{"compound": "Ge-doped rutile TiO₂ (2 Ge replacing Ti in 8 formula units)", "system": "one quasi-random cell, stress-free", "method": "HSE06 on r2SCAN+rVV10 geometries", "remark": "not checked against measurements", "energy with respect to 0.75 rutile TiO₂ + 0.25 rutile GeO₂ [meV per formula unit]": 63.3}